Calculated properties

amorphous InGaZnO4 of low density (5.24 g/cm³), H atom (neighbours Zn at 1.57 Å (which has 2 O), In at 2.08 Å (4 O); nearest O at 2.75 and 2.81 Å) at an O vacancy holding one H (charge 0; as H on metal; the missing O was bonded to 1 In and 2 Zn; nearest metals Zn at 1.8 Å, In at 1.9 Å, Zn at 2.1 Å, Zn at 2.5 Å and Zn at 3.2 Å)
functional: r2SCAN
remark: not checked against measurements; a learned potential made the glass; this form is never the stable one in HSE06
isotropic ¹H hyperfine coupling: 4.8 MHz
principal ¹H hyperfine value (smallest in size): 4.0 MHz
principal ¹H hyperfine value (middle in size): 4.4 MHz
principal ¹H hyperfine value (largest in size): 6.1 MHz